Computed values

1. NpCl3 in P63/m: GGA-PBEsol (remark: doubtful: the gap is so narrow that the bands may be crossed or inverted) calculated VBM–CBM gap 0.08 eV
2. CaBi2O4 in Fd-3m: GGA-PBEsol calculated VBM–CBM gap 1.65 eV